First-principles data

RuH2(PF3)3 adsorbed on Ru(0001) precovered with 5.7 CO per nm², 1.59 nm² cell / optB88-vdW//rev-vdW-DF2 (remark: the same calculation in rev-vdW-DF2 missed its lab check on clean surfaces; an adsorbed state may be short-lived) / shift in adsorption energy vs. the clean surface (positive if weaker): 0.28 eV
tetragonal Ru2Al3 (space group I4/mmm, no. 139), F interstitial (F_i), p(HF) = p(H2) = 1 bar, assuming no compound formation / r2SCAN (remark: not checked against measurements) / log10 of the fluorine solubility (atoms per host atom) at 100 °C: -37.4 / log10 of the fluorine solubility (atoms per host atom) at 400 °C: -22.5 / log10 of the fluorine solubility (atoms per host atom) at 800 °C: -15.5
hydroxylated α-cristobalite SiO2(101) (single silanols, 4.9 OH/nm²), C atom (in C8H19HfN2; bonded to H, N, C and Hf) of the adsorbed product of the step O-Hf(NEt2)3* → O-Hf(NEt2)(NEtCHMe)* + HNEt2 (earlier: Hf(NEt2)4 binds at O-H and loses NEt2 as HNEt2), adsorbed at an areal density of 0.61/nm² / PBEsol ΔSCF on r²SCAN+rVV10 geometries (remark: not checked against measurements; the product may have lower forms) / core-level C 1s binding-energy shift (relative to C bonded to 2 H, N and C in gaseous Hf(NEt2)4): -1.68 eV
sixth intermediate in the aqueous cleavage of the Si-N bond of Si(NH2)2F-NHSiH3 (a cluster model of silicon nitride) by water (helped by H3PO4), 3 further explicit waters, etchant at 1 mol/L, associative path; at this point: adduct / B3LYP-D4/C-PCM / Si–N distance to the leaving group: 1.825 angstrom